Task: estimate the r2SCAN with half a core hole result for an O atom (of a hydroxyl; neighbours Ga at 1.87 Å (which has 4 O), In at 2.21 Å (6 O); H at 0.991 Å; 0.99 Å from the defect) at interstitial H (charge +1; as a hydroxyl; nearest metals Ga at 2.4 Å, Ga at 2.5 Å, In at 2.5 Å, In at 2.6 Å and Zn at 3.3 Å) in a-InGaZnO₄ (1 eV smearing, energy calibration from the experimental ZnO peak position) (remark: such values missed their lab check; a learned potential made the glass).
Answer: oxygen K-edge XAS onset (0.25 Mb cross-section threshold) 533.80 eV, centre of gravity of the oxygen K-edge X-ray absorption spectrum over 528–548 eV 540.27 eV, O K-edge XAS peak position (1st of 2 peaks) 536.5 eV and absorption peak position E_peak at the O K edge (peak 2 of 2) 540.0 eV